Compound & Symmetry & System & Functional & Remark & Surface energy [J/m2] \\
\hline
Ru2Pt2NiAl5 intermetallic & P4/mmm & (110) facet, film thickness 6.4 Å & MACE-MPA-0 (machine-learned potential) & - & 1.60 \\
terbium rhodium germanide (TbRh2Ge2) & I4/mmm & (100) facet, film thickness 6.1 Å & HSE06 & doubtful: it includes the strain energy of another functional's geometry & 1.01 \\